Ti2Ag3 (No. 129), (100) slab, 8.3 Å thick film | PBEsol (remark: doubtful) | surface energy γ 1.85 J m⁻²
CsNaCd2Sb2 (No. 164), (11-20) slab, 7.3 Å thick film | r2SCAN+D3(BJ)-ATM | surface energy γ 0.46 J m⁻²
In4PSb3 (R3m), (11-20) surface, 11.2 Å film | rev-vdW-DF2 (remark: doubtful: it includes the strain energy of another functional's geometry) | surface energy γ 0.44 J m⁻²
MoCoP (Pnma), (100) surface, 11.5 Å film | LDA (remark: doubtful: it includes the strain energy of another functional's geometry) | surface energy γ 3.49 J m⁻²
TiPdGe (P-6m2), (11-20) surface, 6.4 Å film | r2SCAN+rVV10 (remark: doubtful: it includes the strain energy of another functional's geometry) | surface energy γ 2.00 J m⁻²
VPd5 (No. 65), (010) slab, 17.1 Å thick film | HISS (remark: doubtful: it includes the strain energy of another functional's geometry) | surface energy γ 1.25 J m⁻²
YScTe (P4/nmm), (100) surface, 8.4 Å film | r²SCAN | surface energy γ 0.91 J m⁻²
ScSbTe (No. 139), (100) slab, 4.1 Å thick film | r²SCAN | surface energy γ 0.27 J m⁻²
Ru2Co (No. 164), (0001) slab, 18.9 Å thick film | MACE-MPA-0 (machine-learned potential) | surface energy γ 2.49 J m⁻²
Sr2CaGa2Ge2 (Immm), (010) surface, 11.6 Å film | HSE06 (remark: doubtful: it includes the strain energy of another functional's geometry) | surface energy γ 0.88 J m⁻²
HgZn2S2Se (No. 160), (11-20) slab, 9.8 Å thick film | MACE-MPA-0 (machine-learned potential) | surface energy γ 0.14 J m⁻²
Sr2HfTe4 (No. 55), (010) slab, 6.6 Å thick film | PET-OMAD-S (machine-learned potential) | surface energy γ 0.49 J m⁻²
Cd2HgSeTe2 (Cm), (010) surface, 4.5 Å film | N12-SX (remark: doubtful: it includes the strain energy of another functional's geometry) | surface energy γ 0.14 J m⁻²
lead zirconate (No. 14), (010) slab, 11.1 Å thick film | HSE06 | surface energy γ 0.76 J m⁻²
Zr4Al (I4/m), (001) surface, 8.5 Å film | HSE06 (remark: doubtful: it includes the strain energy of another functional's geometry) | surface energy γ 1.58 J m⁻²
TiTa4Mn5 (No. 123), (110) slab, 8.5 Å thick film | PET-OMat-S (machine-learned potential) | surface energy γ 2.64 J m⁻²